First-principles data

## HfZrMo2Si2 [I4mm]
PET-MAD-S 1.6 (machine-learned potential) results
remark: without LO-TO splitting
highest phonon wavenumber at q = 0 (without LO–TO splitting): 362 1/cm

## Ta3Rh5 [Cmmm]
HSE06 results
remark: without LO-TO splitting
highest phonon wavenumber at q = 0 (without LO–TO splitting): 220 1/cm

## Mo4W5 [P-3m1], +1.5% shear strain between [1-100] and [0001]
CHGNet 0.3.0 (machine-learned potential) results
remark: without LO-TO splitting
highest phonon wavenumber at q = 0 (without LO–TO splitting): 158 1/cm

## TiGeAs [I4mm]
r2SCAN results
remark: without LO-TO splitting
highest phonon wavenumber at q = 0 (without LO–TO splitting): 249 1/cm

## D022 VNi3
AM05 results
remark: without LO-TO splitting
highest phonon wavenumber at q = 0 (without LO–TO splitting): 304 1/cm

## CaMgO2 [Pmmn]
r2SCAN results
remark: without LO-TO splitting
highest phonon wavenumber at q = 0 (without LO–TO splitting): 547 1/cm

## TaWCr2 [Fm-3m]
PET-OMAD-S (machine-learned potential) results
remark: without LO-TO splitting
highest phonon wavenumber at q = 0 (without LO–TO splitting): 288 1/cm

## LaScPt2 [Amm2]
PBEsol results
remark: without LO-TO splitting
highest phonon wavenumber at q = 0 (without LO–TO splitting): 180 1/cm

## CdCN2 [I-42d], +1.5% biaxial strain in the (100) plane, other dimensions held
PBEsol results
remark: without LO-TO splitting
highest phonon wavenumber at q = 0 (without LO–TO splitting): 2039 1/cm

## V2CSn [R-3m]
PBEsol results
remark: without LO-TO splitting
highest phonon wavenumber at q = 0 (without LO–TO splitting): 711 1/cm

## BaCu3In [I4mm], in the unit cell of BaAg3In
PBEsol results
remark: without LO-TO splitting
highest phonon wavenumber at q = 0 (without LO–TO splitting): 131 1/cm

## Mg2SSe [R-3m], +1% biaxial strain in the (0001) plane
r2SCAN results
remark: without LO-TO splitting
highest phonon wavenumber at q = 0 (without LO–TO splitting): 345 1/cm

## MgYZnGa [F-43m]
r2SCAN results
remark: without LO-TO splitting
highest phonon wavenumber at q = 0 (without LO–TO splitting): 215 1/cm

## LiScCuAl [F-43m], in the unit cell of LiScAuAl
rev-vdW-DF2 results
remark: without LO-TO splitting
highest phonon wavenumber at q = 0 (without LO–TO splitting): 375 1/cm

## ZnSnPAs [R3m]
MACE-MPA-0 (machine-learned potential) results
remark: without LO-TO splitting
highest phonon wavenumber at q = 0 (without LO–TO splitting): 315 1/cm

## AlB2-type ScB2 [P6/mmm], -0.8% biaxial strain in the (0001) plane
PET-OMat-S (machine-learned potential) results
remark: without LO-TO splitting
highest phonon wavenumber at q = 0 (without LO–TO splitting): 788 1/cm